Within r2SCAN+rVV10 with HSE06 band edges, Fd-3m La2Hf2O7(110) on I4mm BaSrTi2O6(100) [perovskite (110)] is found to have a hole barrier from La2Hf2O7 into BaSrTi2O6 of 0.130 eV and an electron barrier from BaSrTi2O6 into La2Hf2O7 of 2.73 eV.
hexagonal ZrTi2W2AlC4 (space group P6_3/mmc) was studied in DFT-r2SCAN, where its net magnetic moment μ equals 0.00 μ_B/atom.
a Cu(111)/MgO(100) stack was studied in r2SCAN+rVV10 with HSE06 band edges (remark: this method failed a lab check: a barrier's change between two metals on one substrate), where its n-type barrier height equals 3.61 eV and its p-type barrier height equals 3.09 eV.
the NaNb0.75Sb0.25O3/BaTiO3 interface, pseudomorphic on SrTiO3(001) was studied in a dielectric-dependent hybrid+SOC (remark: this method failed a lab check: barrier for electrons), where its electron barrier from NaNb0.75Sb0.25O3 into BaTiO3 equals 0.0758 eV.
a film of K2S(111) on CsS(010) was studied in r2SCAN+rVV10, where its W_sep equals 0.190 J/m2, its shortest interatomic distance across the interface equals 3.44 Å and its potential step due to the interface dipole equals -0.611 eV.
a film of MnIr(101) on rhombohedral Al2O3(01-12), lattice match 2 was studied in r2SCAN+rVV10 (remark: this method failed a lab check: work of separation), where its W_sep equals 1.64 J/m2.
Within r2SCAN+rVV10, B1 CdO is found to have a net magnetic moment μ of 0.00 μ_B/atom.
ZnTe(110) deposited on TeO2(101) was studied in r2SCAN+rVV10 with HSE06 band edges, where its hole barrier from ZnTe into TeO2 equals 2.30 eV and its electron barrier from TeO2 into ZnTe equals 0.207 eV.
a TaNi2(001)/hexagonal GaN(10-10) stack was studied in r2SCAN+rVV10 with HSE06 band edges (remark: this method failed a lab check: a barrier's change between two metals on one substrate), where its n-type barrier height equals 1.29 eV and its p-type barrier height equals 1.91 eV.
Within r2SCAN+rVV10, a film of NaBr(100) on orthorhombic BaTiO3(100) is found to have a W_sep of 1.05 J/m2, a shortest interatomic distance across the interface of 2.66 Å and a potential step due to the interface dipole of 0.583 eV.
a film of Si(111) on CaMg2N2(0001) was studied in r2SCAN+rVV10, where its shortest interatomic distance across the interface equals 1.75 Å.
monoclinic YSc3O (space group P2_1/c) was studied in DFT-r2SCAN, where its D_calc equals 3.85 g/cm3, its energy above the lowest-energy combination of other phases equals 79 meV per atom, its cohesive energy (E_coh) equals 5.02 eV/atom and its N(E_F) equals 0.64 per eV per atom.